First-principles data

formula  space group  system  theory  remark  result
A-La$_{2}$O$_{3}$  -  V$_\text{O}$-Zr$_\text{La}$ pair, charge -2, spin 3/2, on the O site with 4 La at a mean 2.39 Å, about C3v symmetry, nucleus: Zr with 3 O at 2.06 Å, part of the defect, 3.42 Å from the atom with the most spin  PBEsol on HSE06 geometries  hardly checked against measurements for such a metal; the isotropic part lacks core polarization  ⁹¹Zr anisotropic hyperfine coupling constant b (A∥ = a + 2b) -0.97 MHz
Co  Fm-3m  free-standing 1.27 nm diameter [110] nanowire, 30 atoms per repeat  RPBE on rescaled PBEsol geometries  this method missed its lab check on elements' work functions  WF 4.36 eV